Simulation summary

Within PBEsol+DMFT at 600 K with a fixed double counting, paramagnetic, VNi15Al4 (space group P4/mmm, no. 123) is found to have a paramagnetic DMFT band gap of 0.0 eV, a mass renormalisation factor within DMFT of 1.57, a γ_DMFT per f.u. of 69.8 mJ/(mol K²), a largest single-axis instantaneous local moment from dynamical mean-field theory of 1.86 μB and a largest long-time local moment (z component, paramagnetic DMFT) of 0.15 μB. HgAsP (space group I2_12_12_1, no. 24) was studied in DFT (r2SCAN), where its magnetic moment equals 0.0 Bohr magnetons per atom. Within DFT (r2SCAN), Sr4Ni3C5 (1 0 0) (space group C2/m, no. 12) (spin-unpolarized) is found to have a γ_surf of 0.8 J/m². Zr4MoC4 (space group I4/m, no. 87) was studied in DFT (r2SCAN), where its crystal density equals 6.85 g/cc, its energy relative to competing phases equals 126 meV/atom, its cohesive energy equals 7.30 eV atom⁻¹ and its total DOS at the Fermi energy equals 0.40 per eV per atom. Within r²SCAN+rVV10, Li4BaSb2 (space group R-3m, no. 166) is found to have a modulus of rigidity (G) of 26 GPa and a Young's modulus E of 60 GPa. Rb8Co3O8 (space group C2/m, no. 12) was studied in DFT (r2SCAN), where its cell volume per atom equals 23 Å³/atom. rubidium iron pyrophosphate (space group P2_1/c, no. 14) was studied in r²SCAN+U, where its formation enthalpy equals -2.4 eV atom⁻¹. Within DFT (r2SCAN), Bi5Al2O12 (space group C2/m, no. 12) is found to have a bulk modulus B of 131 GPa. olivine-type Ca2SnS4 was studied in r²SCAN+rVV10, where its formation enthalpy equals -1.6 eV atom⁻¹. Ra8Bi4O17 (space group Cm) was studied in DFT (r2SCAN), where its formation enthalpy equals -2.1 eV atom⁻¹. orthorhombic perovskite yttrium scandate was studied in DD-RSH-CAM with spin-orbit coupling, where its calculated DD-RSH-CAM minimum direct gap minus fundamental gap equals 0.07 eV. orthorhombic SrCuO2 was studied in r²SCAN+U, where its modulus of rigidity (G) equals 48 GPa and its Young's modulus E equals 125 GPa.